Simulation summary

La2MnScS6 (P21/c) by r2SCAN -> G 34.8 GPa, E 90.5 GPa, Poisson's ratio ν 0.30, volumetric mass density 4.31 g/cm³, bulk modulus under hydrostatic loading 74.9 GPa, universal elastic anisotropy (AU) 0.34
SrAg2GeSeS3 (P1) by r2SCAN -> single-crystal elastic constant C24 -5.8 GPa, single-crystal elastic constant C25 4.9 GPa, single-crystal elastic constant C26 -5.1 GPa, single-crystal elastic constant C34 -9.1 GPa, single-crystal elastic constant C35 8.6 GPa, single-crystal elastic constant C36 -3.3 GPa